Computed values

Q: What does r2SCAN + T-matrix give for arsenic in an interstitial position in C in #227 (+2 charge state with 1 unpaired e⁻) (remark: not checked against measurements; leaves out scattering by the defect's spin or reorientation)?
A: The first (lowest) phonon-scattering resonance frequency, from phase shifts, whether sharp or broad is 6.4 THz.